Calculated properties

Calculations on LiCaAlN2 (space group P21/c) with r²SCAN+rVV10 yield a total magnetic moment per atom of 0.00 μB per atom.
Calculations on monoclinic ordered Hg0.5Cd0.5S (space group C2/c) with r²SCAN+rVV10 (remark: without LO-TO splitting) yield an ω_max(Γ) of 359 1/cm.
With r²SCAN, of the electrons alone, at long wavelengths, we obtain for tetragonal SrGeF4 (space group P4/nmm) a refractive index of 1.679 and a birefringence magnitude of 0.106.
With DFT (r2SCAN), we obtain for orthorhombic rubidium platinum selenide Rb2PtSe2 (space group Immm) an electronic contribution to the dielectric constant from r2SCAN of 5.42.